When the gas-phase oxidative addition of GeH₄ to Rh(acac) to form RhH(GeH₃)(acac) (acac: acetylacetonate) is calculated with ωB97X-D3(BJ) (remark: a species has a lower, rearranged form; the bond is only partly broken in the product), the net atomic charge of Rh in the product from Hirshfeld population analysis is 0.28 e.